Calculated properties

crystal & space group & functional & phonon-limited resistivity at 300 K along the most conductive direction (r2SCAN) [μΩ cm] & ratio of the largest to the smallest principal resistivity calculated with r2SCAN & phonon contribution to the resistivity at 77 K (Ziman formula, r2SCAN meta-GGA) [μΩ cm] & r2SCAN relative temperature coefficient of the electron-phonon resistivity, d(ln ρ)/dT, at 300 K [% per K] & Drude scattering time τ at 300 K [fs] & r2SCAN plasma frequency [eV] \\
\hline
NaHg₃ & Pm-3m, no. 221 & r2SCAN meta-GGA & 22.77 & 1 & 5.57 & 0.34 & 6.3 & 5.85 \\